Simulation summary

[DFT (PBEsol)] Ag₃Al, (112̄0) surface slab, roughly 9 Å in thickness, outermost Ag sites occupied by Mg: ⟨dNN⟩ = 2.688 Å, distance between the outermost atomic planes = 7.307 Å, distance from a substituted site to the nearest host atom in the film = 2.695 Å
[r2SCAN meta-GGA] Mg3PtGa3Ge2 (P-62m), (10-10) surface, 5.8 Å film: ⟨dNN⟩ = 2.614 Å, extent of the slab's atomic coordinates along the surface normal = 4.467 Å, minimum nearest-neighbour distance = 2.533 Å
[r2SCAN meta-GGA] CaPtZn₃ (No. 63), (110) slab, film thickness 20.5 Å: ⟨dNN⟩ = 2.605 Å, extent of the slab's atomic coordinates along the surface normal = 18.57 Å, minimum nearest-neighbour distance = 2.446 Å
[HSE06 hybrid DFT] VMoF₆ (No. 148), (101̄0) slab, film thickness 7.4 Å: ⟨dNN⟩ = 1.915 Å, extent of the slab's atomic coordinates along the surface normal = 8.614 Å, minimum nearest-neighbour distance = 1.729 Å